First-principles data

Crystal & Symmetry & System & Functional & Result \\
\hline
trigonal Ga₃B₅N₇P & P3m1, #156 & - & DFT (r2SCAN) & hole effective mass (harmonic mean over directions) 0.344 m₀ \\
trigonal Y₃P₂Bi & P3̄m1, #164 & under an applied pressure of 1 GPa & SevenNet-0 (machine-learned potential) & volume per atom 24.9 Å^3/atom \\